1. wolframite-type scandium tantalate, ion: H, by: interstitial, directions: 1: a search for hops corrected in HSE06 (with a learned potential, which alone relaxed some or all structures) lowest barrier to long-range interstitial H migration with the HSE06 hybrid functional 0.85 eV